Computed values

1. grain boundary diffusion of Cu along the Σ7 (321)[-111] symmetric tilt boundary in fcc Au: r²SCAN (remark: this method missed its lab check) substitutional copper energy relative to the most stable copper state there 0.00 eV, relative stability of the Cu_Au–V_Au pair (energy above the most stable Cu state there) 0.33 eV, energy penalty for Cu as an interstitial or interstitialcy relative to its most stable state there 0.10 eV
2. Cu diffusion along the (11-21)[1-100] symmetric tilt grain boundary in hcp Ru: PBEsol (remark: the same calculation in r2SCAN missed its lab check) substitutional copper energy relative to the most stable copper state there 0.00 eV, relative stability of the Cu_Ru–V_Ru pair (energy above the most stable Cu state there) 1.99 eV